DFT results

Within r2SCAN+rVV10, the band of the Si-H stretch of SiH bonded to two Cl and Si (one mode per cell) at the reacting site after the step SiH2Cl2(g) → SiHCl2* + H* (at an adatom and the nearest rest atom (bare Si and bare Si)) on bare Si(111)-2×2 with adatoms (cell area 1.5 nm²) (remark: the product may have lower forms) is found to have a mean bond length ⟨r⟩ of the stretching bonds of 1.478 Å and a bond-projected interatomic force constant in Cartesian coordinates of 17.4 eV/Å².

the reaction Si3H8* → SiH3SiHSiH3* + H* on Si-terminated MnP-type RhSi(011) (axes b < a < c) precovered with 4.4 CH2CHCH2 per nm² (1.58 nm² cell) was studied in harmonic transition-state theory on RPBE//rev-vdW-DF2 (remark: the layer rearranges into a higher form than its reference, and a lower one may exist; a pose with a barely broken bond is lower; an adsorbed state may be short-lived; the saddle has no imaginary mode on a rigid slab; the barrier may be too low, as DFT didn't follow the whole path), where its log10 of the site-normalized backward rate constant in s⁻¹ at unit coverages, 300 °C equals 7.2.

Within HSE06 on r2SCAN geometries, a Zn atom (bonded to 4 O; 2.28 Å from the defect) at interstitial H (charge -1; as H on metal; nearest metals Zn at 1.7 Å, Zn at 1.8 Å, Zn at 2.3 Å, Zn at 2.4 Å and Zn at 2.7 Å) in amorphous Ga-Zn oxide (Ga:Zn = 1:1) (remark: such values missed their lab check; a learned potential made the glass; usually not the lowest form at this charge; includes a lasting rearrangement of the glass) is found to have a ⁶⁷Zn quadrupole coupling constant (C_Q) of 12.3 MHz.

The point defect Pt_Si in 4H-SiC (P63mc) (4H polytype, charge -1, spin 3/2, on the hexagonal site of Si, about C3v symmetry, nucleus: Pt with 4 C at 2.07 to 2.09 Å, part of the defect and with the most spin) was studied in HSE06 (remark: transition-metal guests' couplings missed their lab check; much of the isotropic part may be the PAW potential's error; the orbital term is left out, and may be large), where its ¹⁹⁵Pt principal hyperfine coupling constant (smallest in magnitude) equals -506 MHz, its ¹⁹⁵Pt hyperfine A-tensor eigenvalue of intermediate magnitude equals -506 MHz, its ¹⁹⁵Pt principal hyperfine coupling constant (largest in magnitude) equals -527 MHz and its core-polarization term of ¹⁹⁵Pt A_iso equals -461 MHz.

Within RPBE//rev-vdW-DF2, the reaction HI* → H* + I* on Ru(0001) precovered with 0.6 cymene per nm² (1.59 nm² cell, cymene: p-cymene) (remark: the path may rise further; only an estimate, as no saddle converged) is found to have a reverse barrier height, Eb,rev, from products at infinite separation on the surface of 2.27 eV.

Within TASK on r2SCAN+rVV10 geometries, a shorted capacitor of tetragonal (P4mm) KNbO3 (001) between Ag(001) electrodes (17 cation planes thick, ending in NbO2, fcc Ag strained to fit the film, started as one domain, polarity named as it started) (remark: not checked against measurements; the film split into two opposed domains, so its polarization and field are only means; sensitive to the k-mesh; carriers spilled into the film in r2SCAN+rVV10, so barriers and fields reflect a pinned band edge, not the interface; rough, as the potential in the film isn't linear) is found to have an out-of-plane electric field in the film (negative when opposite to the polarization) of 0.2 MV/cm.

Br migration by the interstitial mechanism in RuAl (Pm-3m) (under 1 bar of Br2, as if the solution stayed dilute and no compound formed) was studied in RPBE + harmonic transition-state theory on rescaled r2SCAN geometries and vibrations (remark: not checked against measurements; the small cell strains the interstitial, raising its energy; the small cell strains the saddle, raising its energy), where its common logarithm of the permeability coefficient in atoms per metre per second at 100 °C equals -88.8, its common logarithm of the permeability coefficient in atoms per metre per second at 400 °C equals -41.3 and its common logarithm of the permeability coefficient in atoms per metre per second at 800 °C equals -19.2.

An O atom (bonded to 4 In; to 3 In without the defect; 3.55 Å from the defect) at interstitial H (charge -1; as a hydroxyl; nearest metals Zn at 2.5 Å, In at 2.6 Å, In at 2.6 Å, Ga at 2.6 Å and In at 2.9 Å) in amorphous In-Ga-Zn-O (In:Ga:Zn = 3:1:1) was studied in HSE06 on r2SCAN geometries (remark: such values missed their lab check; a learned potential made the glass; metals trap two of the electrons, and in HSE06 such forms are almost never as stable as charge +1; includes a lasting rearrangement of the glass), where its C_Q (e²qQ/h) of ¹⁷O equals 4.71 MHz.

Within HSE06, the point defect Hf_i in orthorhombic Si2N2O (Cmc21) (at the global minimum of its migration energy profile) (remark: not checked against measurements) is found to have a relaxation volume for q = +2, EF at the VBM of 1.9 Å^3 and a ΔV_rel (q = +2, EF = EC) of 20.5 Å^3.

Within DD-RSH-CAM, Re on Zn's site in Zn2SnO4 (P4122) (on the 4a site with 6 O neighbours at a mean 2.13 Å) is found to have a nearest-neighbour Re–O distance, charge state +2 of 2.00 Å, a Re off-site displacement, q = +2 of 0.08 Å, a nearest-neighbour Re–O distance, charge state +1 of 2.06 Å and a Re off-site displacement, q = +1 of 0.10 Å.

an isolated H adatom on W(211) was studied in PBEsol (remark: not checked against measurements), where its energy change on adsorbing an isolated atom on the surface (negative if bound) equals -3.429 eV.

B trapped at a vacancy of N in MoN (Pnma) (B next to 6 Mo, including the vacancy's formation, B taken from α-rhombohedral B, removed N referred to the pure element) was studied in r2SCAN+rVV10 on rescaled r2SCAN geometries (remark: not checked against measurements; the defect's cell may have distorted, which slightly raises its energy), where its solution energy without ZPE correction equals 1.35 eV.